{"formula": "gaseous Fe(CO)3(CNMe)", "case": "name: tricarbonyl(methyl isocyanide)iron", "xc": "G0W0@ωB97X-D3(BJ)//ωB97X-D3(BJ)", "remark": "not checked against measurements; a ground state's spin is unsure", "E_B of occupied level 1 (numbered from the HOMO, degenerate levels grouped) [eV]": 6.8, "E_B of occupied level 2 (numbered from the HOMO, degenerate levels grouped) [eV]": 7.1, "E_B of occupied level 3 (numbered from the HOMO, degenerate levels grouped) [eV]": 7.4, "E_B of occupied level 4 (numbered from the HOMO, degenerate levels grouped) [eV]": 7.8, "E_B of occupied level 5 (numbered from the HOMO, degenerate levels grouped) [eV]": 8.3, "E_B of occupied level 6 (numbered from the HOMO, degenerate levels grouped) [eV]": 13.5}
{"formula": "gaseous CF3CN", "case": "name: trifluoroacetonitrile", "xc": "G0W0@ωB97X-D3(BJ)//ωB97X-D3(BJ)", "remark": "not checked against measurements", "E_B of occupied level 7 (numbered from the HOMO, degenerate levels grouped) [eV]": 21.7, "E_B of occupied level 8 (numbered from the HOMO, degenerate levels grouped) [eV]": 22.6, "E_B of occupied level 9 (numbered from the HOMO, degenerate levels grouped) [eV]": 25.9, "E_B of occupied level 10 (numbered from the HOMO, degenerate levels grouped) [eV]": 29.8, "E_B of occupied level 11 (numbered from the HOMO, degenerate levels grouped) [eV]": 39.7}
{"formula": "hexagonal 2H-MoS2 (P63/mmc) with Mo sites 4.17% occupied by Tc (7.7×10²⁰ dopants/cm³)", "case": "bulk layered crystal, periodic array of neutral dopants, at the undoped r2SCAN+rVV10 lattice, a competing form, site symmetry -6m2", "xc": "r2SCAN+rVV10", "remark": "not checked against measurements", "energy relative to the preferred form with site symmetry mm2 [eV]": 0.06, "mean nearest-neighbour distance of technetium [Å]": 2.383, "Tc off-centering distance [Å]": 0.00, "M_tot per dopant [μ_B]": 0.67}
{"formula": "thermal ALD of Rh on Rh(111) from Rh(EtCp)(chd), then chd", "case": "doses: 10 Pa for 2 s then 100 Pa for 10 s, with 5 s purges, chd: 1,3-cyclohexadiene", "xc": "a mean-field microkinetic model on RPBE//rev-vdW-DF2 (worse than guessing on published processes)", "remark": "this model missed its lab check; the model has no sink for the precursor's carbon, so any that stays limits growth; no growth of Rh, with solid C favoured; that may be false, as this functional puts deposition too far uphill", "net per-cycle Rh growth at 300 °C [atoms/nm²]": 0.00, "net per-cycle Rh growth at 400 °C [atoms/nm²]": 0.00}
{"formula": "gaseous Ga(OH)(Me-amd)2", "case": "name: bis(N,N'-dimethylacetamidinato)(hydroxo)gallium", "xc": "binary-encounter-Bethe (BEB) theory on Hartree-Fock orbitals with an ωB97M-V threshold", "remark": "not checked against measurements", "50 eV total electron ionisation (EI) cross-section [Å²]": 30.2, "70 eV total electron ionisation (EI) cross-section [Å²]": 32.5, "100 eV total electron ionisation (EI) cross-section [Å²]": 32.2, "200 eV total electron ionisation (EI) cross-section [Å²]": 26.2, "500 eV total electron ionisation (EI) cross-section [Å²]": 15.8, "1000 eV total electron ionisation (EI) cross-section [Å²]": 9.74}
{"formula": "A-lanthanum sesquioxide", "case": "F substitutional on O neighboring a Ge substitutional on La, charge -1, spin 1/2, on the O site with 4 La at a mean 2.39 Å, about C1 symmetry, nucleus: O with 1 Ge at 1.99 Å and 5 La at 2.63 to 2.96 Å, 1.99 Å from the atom with the most spin", "xc": "HSE06", "remark": "this charge is never the stable one", "¹⁷O A-tensor eigenvalue of smallest magnitude [MHz]": 2.18, "¹⁷O A-tensor eigenvalue of intermediate magnitude [MHz]": 2.45, "¹⁷O A-tensor eigenvalue of largest magnitude [MHz]": -18.0, "core spin-polarisation contribution to A_iso(¹⁷O) [MHz]": 4.90}
{"formula": "amorphous In-Ga-Zn oxide (In:Ga:Zn = 1:3:6)", "case": "O atom (neighbours Ga at 1.81 Å (which has 4 O), Zn at 1.92 Å (4 O), Zn at 1.97 Å (4 O)), defect-free, quenched sample 8, 1 eV broadening, energy scale calibrated to ZnO's measured peak", "xc": "r2SCAN with half a core hole", "remark": "not checked against measurements; a learned potential made the glass", "cross section at the 1st of 3 maxima in the O K-edge NEXAFS spectrum [Mb]": 0.78, "maximum cross-section σ_max of O K-edge absorption peak 2 of 3 [Mb]": 1.45, "photoabsorption cross-section σ at the 3rd of 3 O K-edge peaks [Mb]": 0.46}
{"formula": "bare monoclinic HfO2(-111)", "case": "reaction MeOH → OMe* + H* (dissociative adsorption), computational cell spanning 1.31 nm^2", "xc": "RPBE//r2SCAN+rVV10", "remark": "r2SCAN+rVV10 missed its lab check on barriers", "forward barrier from the adsorbed state [eV]": 0.28, "transition-state energy relative to the separated reactants [eV]": -0.30, "reverse barrier height [eV]": 0.33}